Calculated properties

| Crystal | Symmetry | Functional | ΔE_f [eV atom⁻¹] |
|---|---|---|---|
| orthorhombic PbZn3Se2Te2 | Amm2 | r2SCAN | -0.56 |